Calculated properties

When the reaction Ru(C2H5)Cp(CO)* → Ru(C2H5)(Cp)* + CO* on Ru(10-15) is calculated with rev-vdW-DF2 (remark: this method missed its lab check; the barrier may be far too high, as the path may not begin at the reactant's lowest pose), the intrinsic activation energy of the surface step, from the adsorbed reactant is 0.54 eV.
When the As–C complex (As_{Si}–C_{Si}) in diamond cubic silicon (Fd-3m) (ground-state structure at each charge state q) is calculated with DFT-HSE06 (remark: the pair may not be bound), the transition level ε(+/0) measured from the VBM is 0.67 eV, the d(ET − EV)/dp, +1/0 level is 33 meV/GPa and the pressure coefficient of the energy separation from the (+1/0) level up to the CBM is -51 meV/GPa.
We ran transition-state theory on r²SCAN+rVV10 on H2 adsorbed on methylated amorphous SiO2 (a model of SiOCH), with 2.8 Si-CH3 and 1.4 OH per nm², carrying the product of Ru(chd)(CO)3 → Ru(chd)(CO)2* + CO (10 Pa gas pressure, 1.45 nm² cell) (remark: not checked against measurements; one patch of a glass that a learned potential made; the slab may have a lower form) and found that its common logarithm of the fraction of sites occupied by the intact molecule at equilibrium at 250 °C, disregarding reactions is -7.1.
We ran RPBE ΔSCF on r²SCAN+rVV10 geometries on a Cl atom (in C3H7Cl2Si; bonded to Si, and to Ti of the surface; one of 2 alike) of reacted Si(nPr)Cl3 (split into C3H7Cl2Si (on Ti) and Cl (on Ti)) on clean TiN(100) (at a coverage of 0.86/nm²) (remark: its lab check passed, but had no case like this; other products may be lower) and found that its EB(Cl 2p3/2) (EF = 0, calibrated to one experimental line) is 199.76 eV.
When an O atom (neighbours Ga at 1.83 Å (which has 4 O), Ga at 1.84 Å (4 O), Zn at 1.99 Å (4 O)) in low-density non-crystalline InGaZnO4 (mass density 4.75 g/cm³) (sample 1, generated by quenching, no defect introduced) is calculated with r²SCAN ΔSCF (remark: not checked against measurements; a learned potential made the glass), the O 1s core-level binding energy shift relative to the O average in the defect-free film is 0.54 eV.
When gaseous MoHF⁻ (sextet, anion of: fluorohydridomolybdenum) is calculated with ωB97X-D3(BJ), the harmonic vibrational frequency of mode 1 of 4 (ascending order) is 239 cm-1, the harmonic vibrational frequency of mode 2 of 4 (ascending order) is 239 cm-1, the harmonic vibrational frequency of mode 3 of 4 (ascending order) is 438 cm-1 and the harmonic vibrational frequency of mode 4 of 4 (ascending order) is 1439 cm-1.
When MoO(C2H5)Cl3(a) → MoOCl3(a) + C2H5(a) on the molybdenum (110) surface is calculated with optB88-vdW//rev-vdW-DF2 (remark: this method puts whole depositions too far uphill), the surface reaction energy ΔE, each adsorbate in its own cell is -1.07 eV.
When the isolated neutral Ni–Se diatomic system (lowest-lying state found, unrestricted orbitals) is calculated with scalar-relativistic r²SCAN, the net unpaired electron count at an internuclear distance of 0.25 Å is 0.00, the net unpaired electron count at an internuclear distance of 0.3 Å is 0.00, the net unpaired electron count at an internuclear distance of 0.35 Å is 2, the net unpaired electron count at an internuclear distance of 0.4 Å is 2, the net unpaired electron count at an internuclear distance of 0.45 Å is 4 and the net unpaired electron count at an internuclear distance of 0.5 Å is 0.00.
When the reaction Ga(CH3)3(g) → Ga(CH3)2* + CH3* (dissociative adsorption; Ga(CH3)2 goes to the Ge atom and CH3 to the Si atom) at the two atoms of one dimer (bare Si and bare Ge) on otherwise hydrogen-terminated Si(001) 2x1 surface (periodic surface cell, 2.36 nm²) is calculated with r²SCAN+rVV10 (remark: not checked against measurements), the adsorption energy before reaction (negative if bound) is -0.72 eV and the ΔE_rxn from the separated reactants to the product is -2.75 eV.
When S on Se's site in free-standing monolayer GaSe is calculated with DFT-HSE06 (remark: the defect holds the carrier little better than the perfect sheet does; such values missed their lab check), the transition level ε(+/0) measured from the VBM is -0.27 eV, the donor ionization energy (+/0) is 3.12 eV, the absolute (+1/0) transition level (vacuum level = 0) is -6.58 eV, the transition level ε(0/2-) measured from the VBM is 3.41 eV, the transition level ε(0/2-) measured down from the CBM is -0.56 eV and the absolute (0/-2) transition level (vacuum level = 0) is -2.90 eV.
When gaseous SiF2(OEt)⁺ (singlet, cation of: ethoxodifluorosilicon) is calculated with ωB97X-D3(BJ), the Hirshfeld charge of the silicon atom is 1.00 e, the Hirshfeld net atomic charge on each fluorine is -0.09 e and the sum of Hirshfeld atomic charges over the ethoxo ligand is 0.17 e.
We ran r²SCAN + defect scattering theory on Sn on Ti's site in TiSi2 (Fddd) (with a the shortest axis and c the longest) (remark: not checked against measurements) and found that its orientationally averaged specific residual resistivity (dilute limit) is 36.1 μΩ cm per at.%, its residual resistivity increase per at.% of defects along [100], dilute limit is 37.2 μΩ cm per at.%, its Δρ0,b/c in the dilute limit is 34.8 μΩ cm per at.% and its specific residual resistivity along the c axis (dilute limit) is 36.4 μΩ cm per at.%.